## NiAuBi3 in No. 11
r²SCAN+rVV10 results
enthalpy of formation: 0.01 eV per atom

## Sc4NbC4 in No. 12
r2SCAN results
enthalpy of formation: -0.64 eV per atom

## LaMo2Si2C in No. 123
r2SCAN results
enthalpy of formation: -0.51 eV per atom

## LiCdAl3As4 in No. 215
r2SCAN results
enthalpy of formation: -0.56 eV per atom

## RbKHfO2(O2) in No. 29
r2SCAN results
enthalpy of formation: -2.34 eV per atom

## zinc germanium dinitride in No. 21
HSE06 results
enthalpy of formation: -0.23 eV per atom

## Na5TlC12(BH4)2 in No. 164
r²SCAN+rVV10 results
enthalpy of formation: -0.16 eV per atom

## CaYMgTaO6 in No. 7
r2SCAN results
enthalpy of formation: -3.42 eV per atom

## β-thorium disilicide
r²SCAN+rVV10 results
enthalpy of formation: -0.65 eV per atom
observed: formation enthalpy = -174.1 kJ/mol (hexagonal, 298 K)

## CaCo2Pt2 in I4/mmm
r2SCAN results
enthalpy of formation: -0.26 eV per atom

## Ba3InS4Cl in No. 140
r²SCAN+rVV10 results
enthalpy of formation: -2.14 eV per atom

## HgSn4Se4 in No. 12
r²SCAN+rVV10 results
enthalpy of formation: -0.38 eV per atom

## Co3Ir in P2/c
r2SCAN results
enthalpy of formation: 0.05 eV per atom

## GdYBi16As6Te18 in P1
r²SCAN+rVV10 results
enthalpy of formation: -0.28 eV per atom

## GaAl2N3 in No. 156
r2SCAN results
enthalpy of formation: -1.30 eV per atom

## Pt2Ga3 in No. 164
r²SCAN+rVV10 results
enthalpy of formation: -0.63 eV per atom

## CuMnSe2 in No. 122
r2SCAN results
enthalpy of formation: -0.55 eV per atom

## W3TeSe5 in No. 8
r²SCAN+rVV10 results
enthalpy of formation: -0.51 eV per atom

## Li2ZnGeS4 in No. 31
HSE06 results
enthalpy of formation: -1.01 eV per atom

## sodium bismuth disulfide in No. 92
r2SCAN results
enthalpy of formation: -0.86 eV per atom

## YMn3SnB in P6/mmm
r2SCAN results
enthalpy of formation: -0.27 eV per atom

## CaNi9Rh3Ge2As5 in No. 6
r2SCAN results
enthalpy of formation: -0.46 eV per atom

## HfV3MoOs in No. 160
r2SCAN results
enthalpy of formation: -0.26 eV per atom

## Li2WO4·H2O in P21
r2SCAN results
enthalpy of formation: -2.00 eV per atom